| Compound | Space group | Method | Result |
|---|---|---|---|
| Cu2Al2Te3Se | No. 5 | r2SCAN+rVV10 | density 5.22 g/cm³; energy above competing phases 13 meV/atom; cohesive energy 3.70 eV/atom |
| Fr2ZnO2 | I4/mmm | r2SCAN+rVV10 | density 6.55 g/cm³; energy above competing phases 45 meV/atom |
| ScZrTi6N8 | Fm-3m | r2SCAN | density 5.52 g/cm³; energy above competing phases 64 meV/atom; cohesive energy 6.68 eV/atom; states at Fermi level 0.42 per eV per atom |
| BeSi5As2 | No. 115 | r2SCAN | density 3.18 g/cm³; energy above competing phases 12 meV/atom; cohesive energy 4.24 eV/atom |
| RbBa7Lu4Bi4O24 | No. 215 | r2SCAN | density 7.95 g/cm³; energy above competing phases 20 meV/atom; cohesive energy 5.30 eV/atom; states at Fermi level 0.49 per eV per atom |
| Mo7Tc2Pb | P4/nmm | r2SCAN+rVV10 | density 10.80 g/cm³; energy above competing phases 54 meV/atom; cohesive energy 5.79 eV/atom; states at Fermi level 0.59 per eV per atom |
| CaLa2Sb2 | No. 127 | r2SCAN+rVV10 | density 5.79 g/cm³; energy above competing phases -8 meV/atom; cohesive energy 4.52 eV/atom; states at Fermi level 0.30 per eV per atom |
| B2ONH | No. 62 | r2SCAN+rVV10 | density 1.85 g/cm³; cohesive energy 5.90 eV/atom |
| MoIrPd | No. 10 | r2SCAN | density 14.77 g/cm³; energy above competing phases 23 meV/atom; cohesive energy 5.84 eV/atom; states at Fermi level 0.89 per eV per atom |
| WMo2Ni3Pd3 | No. 59 | r2SCAN | density 11.90 g/cm³; energy above competing phases 45 meV/atom; cohesive energy 5.08 eV/atom; states at Fermi level 0.58 per eV per atom |
| Mo4Si7 | No. 116 | r2SCAN | density 6.08 g/cm³; energy above competing phases 160 meV/atom; cohesive energy 5.32 eV/atom; states at Fermi level 0.45 per eV per atom |
| Fe6SnSb3 | No. 176 | r2SCAN | density 7.59 g/cm³; energy above competing phases 192 meV/atom; cohesive energy 3.70 eV/atom; states at Fermi level 0.55 per eV per atom |